Calculated properties

| Formula | Symmetry | Case | Method | Remark | Step-step repulsion strength A (energy per length A/w² at step spacing w) [meV Å] |
|---|---|---|---|---|---|
| Co | P6_3/mmc, No. 194 | surface step with line direction [0001] on the (10-10) plane, 1 ML high, unreconstructed | PBEsol | not checked against measurements; not resolved from the numerical error | 36 |